First-principles data

| compound | space group | system | method | remark | result |
|---|---|---|---|---|---|
| amorphous indium-zinc oxide (5:1 In:Zn) | - | O atom (neighbours In at 2.10 Å (which has 5 O), In at 2.12 Å (5 O), In at 2.33 Å (6 O), Zn at 2.46 Å (5 O)), defect-free, quenched sample 2, 1 eV broadening, energy scale calibrated to ZnO's measured peak | r²SCAN with half a core hole | such values missed their lab check; a learned potential made the glass | O K-edge onset energy (σ = 0.25 Mb) 531.14 eV; O K-edge XAS intensity-weighted average energy (IWAE, 528–548 eV) 537.95 eV; X-ray absorption peak energy E_p (O K edge, 1st of 3 peaks) 533.8 eV; O K-edge XAS peak position (peak 2 of 3) 536.3 eV; energy of the 3rd of 3 peaks in the O K-edge XAS spectrum 544.0 eV |
| the reaction Si3H8* → SiH3SiHSiH3* + H* on Si-terminated CoSi2(111) precovered with 4.0 (Cp) per nm² | - | 1.49 nm² cell | harmonic transition-state theory on rev-vdW-DF2 | this method missed its lab check on clean surfaces' barriers; the layer has a lower arrangement that the search missed; the barrier may be too high, as the path starts above the reactants' lowest state | log10 k_fwd (s⁻¹) at 200 °C -4.6; log10 k_fwd (s⁻¹) at 300 °C -1.8; log10 k_fwd (s⁻¹) at 400 °C 0.1; log10 of the reactive uptake coefficient at 300 °C, excluding site blocking by the layer -13.5 |
| (0001) face of 4H-SiC with each surface silicon capped by a single OH group | - | band of the symmetric N-C stretch of CH3 bonded to N (3 modes per cell) at the reacting site after the step O-H* + Hf(NMe2)4 → O-Hf(NMe2)3* + HNMe2, 1.0 nm² cell | r²SCAN+rVV10 | an idealized termination; the product may have lower forms | average length of the stretching bonds 1.456 angstrom; longitudinal Cartesian force constant between the bonded atoms 19.2 eV/Å²; portion of the band attributable to the stated motion 66 % |
| hydroxylated wurtzite-structure ZnO(10-10) slab with 3.0 on-top OH, 3.0 bridging OH and 3.0 H2O per nm² | - | reaction O-H* + SiCl4 → O-SiCl3* + HCl (first ligand exchange), 1.34 nm² cell | r²SCAN+rVV10 | the saddle covers only part of the step | ZPE correction to the forward barrier from an intermediate -0.12 eV; ZPE(TS) − ZPE(separated reactants) -0.09 eV |
| dimerized silicon (100)-(2×1) with one Si–H bond per dimer atom | - | reaction Si-H* + AlH3(NMe3) → Si-AlH2(NMe3)* + H2 (ligand exchange on a hydrogen-ended surface), 1.18 nm² cell | transition-state theory on r²SCAN+rVV10 | not checked against measurements | log10 k for the surface reaction of the adsorbed reactant (k in s⁻¹, 100 °C) -2.6; log10 k for the surface reaction of the adsorbed reactant (k in s⁻¹, 200 °C) 0.6; log10 k for the surface reaction of the adsorbed reactant (k in s⁻¹, 300 °C) 2.8; log10 k for the surface reaction of the adsorbed reactant (k in s⁻¹, 400 °C) 4.3 |
| normal Si–Si bond in the vicinity of the Si(001)-SiO2 interface (model no. 3) | - | 1.6 Å into the Si from interface 1, total charge 0, reaction: Si-Si + H2S → Si-SH + H-Si | RPBE | one path at one site in one model; an end point may not be fully relaxed; the products have a lower arrangement; not checked against measurements | ΔE_FS vs. neutral site + H2S(g) 2.72 eV |
| A-lanthanum oxide | - | N-Si pair (NO–SiLa), charge -1, spin 1/2, on the O site with 4 La at a mean 2.39 Å, about C1 symmetry, nucleus: La with 7 O at 2.41 to 2.94 Å, with the most spin | DD-PBE0 on HSE06 geometries | this charge is never the stable one; the cell is far too small for this state; the isotropic part lacks core polarization | ¹³⁹La isotropic hyperfine coupling constant 35.5 MHz; anisotropic ¹³⁹La hyperfine coupling constant b (A∥ = a + 2b) 11.2 MHz |
| homogeneous gas-phase protolytic reaction between BBr3 and CH3CH(CH3)OH producing BBr2OCH(CH3)2 and HBr | - | - | CCSD(T)//ωB97X-D3(BJ) | the same calculation in ωB97M-V missed its lab check on activation energies; its basis overbinds saddles with such heavy atoms, so the barrier is probably too low | 298 K activation enthalpy for the singlet channel measured from the separated-reactant asymptote 2.9 kJ/mol |
| In_6/TaC(100) (clean surface) | - | lowest heaped or upright form | r²SCAN+rVV10 | - | min. d(In–In), intracluster 2.98 angstrom; closest contact with a surface C atom 2.38 angstrom; cluster charge by Bader (QTAIM) partitioning 0.66 e; net spin magnetization of the cluster by Hirshfeld partitioning 0.0 μ_B; cluster–support adhesion energy, E_adh (gas-phase cluster fixed in the adsorbed geometry as reference, positive for binding) 8.43 eV |
| cleavage of the Ti-N bond by aqueous F⁻ in the TiF3-NHTi(OH)3 cluster model of an oxidized Ti nitride surface | - | 3 further explicit waters, etchant at 1 mol/L, a path on which the metal first binds the new group | LC-ωPBE-D3(BJ)/SMD//B3LYP-D4 | this method missed its lab check; includes the metal's uptake of water; the metal may hold too few waters; forms with a further bridge, which can be much lower, were left out | Gibbs free energy of the reactant complex relative to the separated reactants at 25 °C -73.5 kJ/mol; free energy of the Ti–F bond-forming transition state TS1 relative to the isolated reactants at 25 °C -37.9 kJ/mol; Gibbs energy with respect to the infinitely separated reactants of the intermediate with the bond intact and a new group other than water coordinated to the metal at 25 °C -97.2 kJ/mol; ΔG of the product complex vs. separated reactants (25 °C) -160.6 kJ/mol |
| amorphous In-Zn oxide (In:Zn = 1:5) | - | H atom (neighbours In at 1.78 Å (which has 5 O); nearest O at 2.61 and 2.73 Å) at interstitial H (charge -1; as H on metal; nearest metals In at 1.8 Å, Zn at 2.7 Å, In at 2.8 Å, Zn at 2.9 Å and Zn at 2.9 Å) | r2SCAN | such values missed their lab check, which had only other elements; a learned potential made the glass; usually not the lowest form at this charge; includes a lasting rearrangement of the glass | quadrupolar coupling C_Q(²H) 0.047 MHz; quadrupolar asymmetry 0.04 |
| reaction Co(CO)3(NO)* → Co(CO)3* + NO* on Co/Si-terminated CoSi(100) precovered with 3.4 CO per nm² | - | 1.17 nm² cell | rev-vdW-DF2 | the barrier may be too high, as the path starts above the reactants' lowest state | Co-N bond length in the transition state (breaking bond) 2.37 angstrom; modulus of the imaginary harmonic frequency of the transition structure on a rigid slab 98 cm^-1; transition-state net Bader charge of the adsorbate -1.16 e; ZPVE correction to the forward barrier height -0.04 eV |
| cubic indium phosphide | F-43m | arsenic on the indium sublattice at the P-core 30° Shockley partial dislocation, Burgers vector 1/6⟨112⟩, line along ⟨110⟩, glide plane (111), core structure: glide set, with its core atoms paired along the line, one defect per 16.7 Å of line | r2SCAN | this method missed its lab check in Si | defect–dislocation binding energy at midgap E_F, q = 0 at the core and q = +1 in the bulk, positive for attraction 0.74 eV; binding energy to the dislocation in charge state +1 (positive = attractive) 0.19 eV; binding energy to the dislocation in charge state 0 (positive = attractive) 0.87 eV |
| cleavage of the Zr–O bond by aqueous HF2⁻ in the Zr(OH)F2-OZr(OH)3 cluster model of ZrO2 | - | 3 further explicit waters, etchant at 1 mol/L, a path on which the metal first binds the new group | PBE0-D3(BJ)/SMD//B3LYP-D4 | this method missed its lab check; includes the metal's uptake of water; the metal may hold too few waters; forms with a further bridge, which can be much lower, were left out | Gibbs free energy of the reactant complex relative to the separated reactants at 25 °C -60.2 kJ/mol; Gibbs energy of activation for TS1 measured from the separated reactants (Zr-F formation and H transfer, 25 °C) -43.4 kJ/mol; relative free energy ΔG of IM1 at 25 °C (bond still intact, new ligand other than water at the metal centre, separated reactants taken as zero) -105.2 kJ/mol; Gibbs energy of the second transition state relative to the separated reactants (Zr-F forms, Zr-O breaks and H transfer, 25 °C) -72.1 kJ/mol; ΔG(IM2) relative to isolated reactants (bond unbroken, new metal-bound group other than H₂O, T = 25 °C) -131.7 kJ/mol; Gibbs energy ΔG of the Zr–O bond-breaking transition state TS3 at 25 °C referenced to infinitely separated reactants -85.4 kJ/mol |
| interstitial O near the a-HfO2/a-In2O3 interface | - | 0.3 Å into the amorphous HfO2 from interface 2, bonded to 1 Hf + 2 O at charge +2, bonded to 3 Hf at charge -2 | TASK | one site in one model; the glass itself may hold the carrier; includes a wider rearrangement of the stack; its depth differs with its charge; the same calculation in HSE06 missed its lab check | (0/-2) charge transition level above the a-In2O3 VBM 1.05 eV |
| gallium phosphide | - | N-vacancy pair (NP–VP), charge +1, atom: N with 4 Ga at 1.96 to 2.09 Å, part of the defect | r2SCAN | - | net Bader charge on N in the ground state -1.35 e |
| amorphous In-Ga-Zn oxide (In:Ga:Zn = 3:1:1) | - | O atom (bonded to 3 In; 3.69 Å from the defect) at interstitial H (charge -1; as a hydroxyl; nearest metals Zn at 2.4 Å, Zn at 2.7 Å, In at 2.7 Å, In at 2.9 Å and In at 2.9 Å) | r2SCAN | not checked against measurements; a learned potential made the glass; metals trap two of the electrons, and in HSE06 such forms are almost never as stable as charge +1; includes a lasting rearrangement of the glass; without the cell's charged background, about 0.2 eV higher per unit of positive charge; with the core hole its sign may differ | initial-state ΔBE(O 1s) vs. the O mean in the defect-free film -0.55 eV; O 1s BE shift (initial state only, same atom, defective minus pristine) -0.24 eV |
| gas-phase dissociative ionization e⁻ + CoCp(C2Me2)(CO) → CoCp(C2Me2)⁺ + CO + 2 e⁻ | - | C2Me2: 2-butyne | B2GP-PLYP-D3(BJ)//ωB97X-D3(BJ) | not checked against measurements; the double hybrid and the other functionals disagree | thermodynamic threshold energy at 0 K 8.84 eV |
| vapor-phase conversion of Ti(CH3)Cl3 and AlH(CH3)2 into TiH(CH3)Cl2 and Al(CH3)2Cl by exchange of ligands | - | - | PBE0-D3(BJ)//ωB97X-D3(BJ) | not checked against measurements | enthalpy of reaction at 298 K 20.8 kJ/mol |
| tetragonal Ta4N5 | I4/m | La interstitial migration | optB86b-vdW on r²SCAN geometries | not checked against measurements; a lower path may be missing | migration barrier E_m (∥ [001]) 5.19 eV; upper bound on the migration barrier for three-dimensional diffusion 5.19 eV; solution energy at the highest saddle point, relative to bulk La 7.57 eV |
| cubic Al4Sb3As | P-43m | K-for-Al substitution (KAl), an ordered alloy | HSE06 | a further charge may be stable | maximum stable charge state, q_max 1 e; minimum stable charge state -2 e |
| HZO | Pc | C-Sr pair (CO–SrHf), polar orthorhombic phase, Hf and Zr in alternate (001) planes, charge +1, spin 1/2, on the O site with 2 Hf and 2 Zr at a mean 2.19 Å, about C1 symmetry, nucleus: Zr with 7 O at 2.01 to 2.31 Å, 3.26 Å from the atom with the most spin | r²SCAN on HSE06 geometries | this charge is never the stable one; the isotropic part lacks core polarization; in a test radical the isotropic part was over 25% off the all-electron value | axial hyperfine parameter b of ⁹¹Zr (defined by A∥ = a + 2b) -2.00 MHz |
| amorphous In-Ga-Zn-O (In:Ga:Zn = 1:1:2) | - | In atom (bonded to 5 O; to 6 O without the defect; 4.00 Å from the defect) at an O vacancy (charge +2; the missing O was bonded to 1 Ga and 2 Zn; nearest metals Zn at 2.4 Å, Zn at 2.5 Å, Ga at 3.0 Å, Zn at 3.1 Å and Ga at 3.3 Å) | HSE06 on r²SCAN geometries | such values missed their lab check, which had only other elements; a learned potential made the glass | ¹¹⁵In quadrupole coupling C_Q (eQV_zz/h) 184 MHz |
| amorphous In-Ga-Zn-O (In:Ga:Zn = 2:3:1) | - | Ga atom (bonded to 5 O; 3.73 Å from the defect) at an O vacancy holding one H (charge -1; as H on metal; the missing O was bonded to 2 In, 1 Ga and 1 Zn; nearest metals In at 1.7 Å, Zn at 2.2 Å, Ga at 2.3 Å, In at 3.1 Å and Ga at 3.4 Å) | r2SCAN | such values missed their lab check; a learned potential made the glass; it may ionize in a larger cell; metals trap two of the electrons, and in HSE06 such forms are almost never as stable as charge +1 | nuclear quadrupole coupling constant C_Q of ⁷¹Ga 12.9 MHz; quadrupolar asymmetry 0.57 |